Li2UO4 (Cmmm) / GGA-PBEsol / lowest optical phonon frequency at Γ (imaginary shown as negative) -94.82 cm-1 / average high-frequency dielectric constant 3.900 / long-wavelength index of refraction (isotropic average) 1.975
ZnMnO2F2 (Cmmm) / rVV10 / lowest optical phonon frequency at Γ (imaginary shown as negative) 88.60 cm-1
intermetallic SrRhHgGa2 (P4/mmm) / SevenNet-0 (machine-learned potential) / lowest optical phonon frequency at Γ (imaginary shown as negative) -63.82 cm-1
lithium pertechnetate (Cmcm) / PET-OMat-S (machine-learned potential) / lowest optical phonon frequency at Γ (imaginary shown as negative) 33.02 cm-1
Rb2SrCdBi2 (P-4m2) / PET-OMAD-S (machine-learned potential) / lowest optical phonon frequency at Γ (imaginary shown as negative) 42.89 cm-1
Ta3Nb3W4Mo4 (Amm2), Amm2 order with 67% unlike pairs / GGA-PBEsol / lowest optical phonon frequency at Γ (imaginary shown as negative) 57.09 cm-1
hafnium lead carbide (Hf2Pb2C) (R-3m) / GGA-PBEsol / lowest optical phonon frequency at Γ (imaginary shown as negative) 22.18 cm-1
BAl4N2P3 (I-4m2) / MACE-MPA-0 (machine-learned potential) / lowest optical phonon frequency at Γ (imaginary shown as negative) 109.0 cm-1
Ge3SiC2 (Cm) / PET-OMat-S (machine-learned potential) / lowest optical phonon frequency at Γ (imaginary shown as negative) 125.7 cm-1
zinc mercury telluride (Zn5HgTe6) (P1) / Stillinger-Weber (force field) (remark: doubtful: it relaxed to a cell whose proportions differ from the given one's by over 8%) / lowest optical phonon frequency at Γ (imaginary shown as negative) 38.36 cm-1
In2Ga2S3Te (Pm) / PET-OMat-S (machine-learned potential) (remark: doubtful: it relaxed to a cell whose proportions differ from the given one's by over 8%) / lowest optical phonon frequency at Γ (imaginary shown as negative) 46.01 cm-1
C4H6O2S2 (P-1) / r²SCAN+D3(BJ) / lowest optical phonon frequency at Γ (imaginary shown as negative) 49.88 cm-1